Computed values

Within BLYP, monoclinic Ba2Sn3PbTe6 in Cm is found to have an electron effective mass of 0.19 m_e. Within HSE06, rhombohedral RbLi2SbBr6 in R-3 is found to have an electron effective mass of 0.76 m_e. FrAgSnCl4F2 in C2 was studied in HISS, where its electron effective mass equals 0.61 m_e. Within PBEsol, orthorhombic Mg2HgSe2Te in Cmc21 (remark: doubtful) is found to have an electron effective mass of 0.14 m_e. A two-dimensional (2D) nanosheet of trigonal HfMo2O8 in P-3m1 (1 layer) was studied in MS0, where its electron effective mass equals 0.70 m_e. Within PBEsol+D3, ZnSiO3 in Ibam (remark: doubtful: the cells may differ in a second way, such as a distortion that only some of them made, so their differences needn't come from the stated change) is found to have an electron effective mass of 0.48 m_e. Within r²SCAN, Ca2CdAsSb in Cmc21 is found to have an electron effective mass of 0.16 m_e. Within mBEEF, cubic LiTaCoGa in F-43m is found to have an electron effective mass of 3.14 m_e. Within MS1, KLi2LuSb2 in C2/m (remark: doubtful) is found to have an electron effective mass of 0.56 m_e. Within LDA, orthorhombic CsRbKCdF5 in Imm2 is found to have an electron effective mass of 0.47 m_e. Rb2Li2ZnCdSe4 in C222 was studied in r²SCAN, where its electron effective mass equals 0.22 m_e. Within r²SCAN, Na5HCl3F in Cm is found to have an electron effective mass of 0.73 m_e.